Compound & Case & Theory & Remark & Result \\
\hline
clean tungsten (110) surface & reaction Mo(CO)6 → Mo(CO)5* + CO* at a full inhibitor layer of thiophene (bound by thiophene → C4H4S*; 2.7 per nm²), less one molecule per cell,, simulation cell cross-section 1.48 nm² & optB88-vdW//r2SCAN+rVV10 & not checked against measurements; other bonds change too & energy change of reaction from isolated reactants to adsorbed products -3.33 eV \\
reaction Ta((CH3)3CNH)(NH3)* → Ta((CH3)3CNH2)(NH2)* on N-terminated ε-TaN(10-11) & - & optB88-vdW//rev-vdW-DF2 & this method puts whole depositions too far uphill & reaction energy E_rxn, non-interacting separate adsorbates -0.07 eV \\